DFT results

transition-state theory on optB88-vdW//r2SCAN+rVV10 run on bare W(110), MoCl5 adsorbed on a full inhibitor layer of acetone (bound by acetone → C3H5O* + ½ H2; 4.7 per nm²), 1.48 nm² cell, gas at 10 Pa (remark: not checked against measurements; each molecule is taken to wait as the bound ion; the adsorbed precursor is ionized, so this holds only at about one per cell; with estimated vibrations) finished: log₁₀ of the equilibrium fractional surface coverage of the undissociated molecule at 400 °C, reactions excluded = -0.7
transition-state theory on r2SCAN+rVV10 run on a-HfO₂ (6.7 OH/nm²), trichloro(cyclopentadienyl)hafnium adsorbed on a full inhibitor layer of aniline (bound by aniline + OH* → C6H6N* + H2O; 4.2 per nm²), 1.19 nm² supercell (remark: not checked against measurements; one patch of a glass that a learned potential made; with estimated vibrations) finished: log10 of the rate constant for non-dissociative desorption in s⁻¹ at 150 °C = 12.0
transition-state theory on optB88-vdW//r2SCAN+rVV10 run on clean (100) surface of TiN, reaction [CH3O]* + Ru(PhEt)(Et-chd) → [CH3O]Ru(PhEt)* + Et-chd (Ru(PhEt)(Et-chd) = (1-ethyl-1,4-cyclohexadiene)(ethylbenzene)ruthenium) at a full inhibitor layer of trimethoxy(propyl)silane (bound by Si(nPr)(OMe)3 → SiC5H13O2* + CH3O*; 1.7 per nm²), supercell area 1.78 nm², p_gas = 10 Pa (remark: not checked against measurements; a spectator ligand has slipped on or left its metal; the separated products may be too high; with estimated vibrations) finished: Arrhenius activation energy for desorption of the gaseous product at 250 °C = 1.01 eV, lg(k_des/s⁻¹) for gaseous product desorption, T = 250 °C = 8.9
transition-state theory on rev-vdW-DF2//r2SCAN+rVV10 run on bare ruthenium(0001), RuO4 adsorbed on a full inhibitor layer of octylphosphonic acid (bound by OctPO3H2 → PC8H18O3* + ½ H2; 5.7 per nm²), 1.57 nm² supercell (remark: not checked against measurements; with estimated vibrations) finished: Ea(molecular desorption, 250 °C) in the Arrhenius rate law = 0.70 eV, log10 of the rate constant for non-dissociative desorption in s⁻¹ at 150 °C = 7.0, log10 of the rate constant for non-dissociative desorption in s⁻¹ at 250 °C = 8.6, log10 of the rate constant for non-dissociative desorption in s⁻¹ at 350 °C = 9.7